Calculated properties

Within hybrid DFT (HSE06), Al on the In site (site 3 of 4) in In3N2P in #146 (1 of 12 replaced) is found to have a theoretical widest gap near the Fermi level of 0.373 eV and a theoretical gap between filled and empty levels of 0.373 eV.

Within DFT (LDA), the (110) surface of YScPd2 in #123 (film thickness 4.7 Å) is found to have a work function of 3.41 eV.